Computed values

## amorphous InGaZnO4 of low density (5.53 g/cm³), O atom (bonded to 1 In and 2 Zn at 1.96 to 2.06 Å), defect-free, quenched sample 6
HSE06 on r2SCAN geometries results
remark: such values missed their lab check; a learned potential made the glass
¹⁷O quadrupolar coupling constant C_Q: 4.49 MHz